* 2H-WSe2, substitutional Nb impurity at the W site, 2H polytype, at the measured lattice, charge -1, atom: W with 6 Se at 2.52 to 2.53 Å, 3.3 Å from the defect: PBEsol ΔSCF on r2SCAN geometries (remark: such values missed their lab check, which had only other elements) W 4f core-electron binding energy shift (ΔCEBE) relative to the pristine lattice -0.42 eV
* 2H-WS2 in P63/mmc, Cl on S's site, 2H polytype, at the measured lattice, charge +1, atom: W with 5 S at 2.39 to 2.40 Å and 1 Cl at 2.47 Å, 2.5 Å from the defect: PBEsol ΔSCF on r2SCAN geometries (remark: such values missed their lab check, which had only other elements) W 4f core-electron binding energy shift (ΔCEBE) relative to the pristine lattice 0.65 eV